Compound  Symmetry  System  Method  Remark  Ionization potential (IP) [eV]
La2NBi  P4/nmm  (100) face, 4.8 Å slab  r2SCAN  -  3.23
GaAl2AsSb2  I-4m2  (100) face, 8.5 Å slab  r2SCAN+D3(BJ)-ATM  -  4.98
ZnSeF  C2  (100) face, 6.8 Å slab  r2SCAN+D3(BJ)-ATM  -  6.64
KGeO6I  P312  (11-20) surface, 5.0 Å film  LDA  -  6.29
NaRhF6  Fm-3m  (001) face, 8.3 Å slab  r2SCAN  -  8.04
SnSe2  R-3m  nanosheet, layer count 1  HSE06+D3  -  6.56
HfSnS4  P2_1/m  nanosheet, layer count 1  HSE12  -  7.42
Li3YAs2  -  (10-10) slab, thickness t ≈ 11 Å (ordered-cell indices)  optB86b-vdW  -  3.95
Rb3CrH6  Fm-3m  (110) face, 6.2 Å slab  r2SCAN+rVV10  -  3.43
Rb4IrO4  C2/m  (010) face, 12.9 Å slab  r2SCAN  -  3.10
PbO  P6_3mc  nanosheet, layer count 1  HSE06  -  5.20
Cd4HgS2Se3  R3m  (11-20) surface, 6.4 Å film  r2SCAN  -  5.84
WN2  P6_422  (10-11) face, 11.9 Å slab  HISS  -  5.43
NaMg2InSe4  I-42m  (100) face, 12.5 Å slab  PBEsol  -  5.55
SnPo  F-43m  (110) face, 10.2 Å slab  PBEsol  -  4.84
NbVO5  P4/nmm  (100) face, 13.5 Å slab  HSE06  -  8.60
CaYO2Cl  C2/m  (010) face, 3.9 Å slab  r2SCAN  -  5.75
alpha-PbCl2-type MnF2  -  (001) face, 10.3 Å slab  HSE06  not the ground state; doubtful: the cells may differ in a second way, such as a distortion that only some of them made, so their differences needn't come from the stated change  7.39
InPS2Se2  C2  (100) face, 5.9 Å slab  HSE06  -  6.18
SbAsO3  P2_1/c  nanosheet, 2-layer-thick film  HISS  -  6.91
Ba2MgF6  -  (100) slab, ca. 8 Å thick, in the ordered crystal's own setting, outermost F sites occupied by Cl  HISS  -  8.64
SrCa2Te3  Immm  (010) surface, 9.6 Å film  HSE06  -  5.05
Ca2MnBr6  -  neutral Br vacancy defect (next to 3 Ca) in a sheet, supercell of 27 atoms  MS1  doubtful  3.18
Cu2GeS2Se  Imm2  (010) face, 5.6 Å slab  PBEsol  -  4.94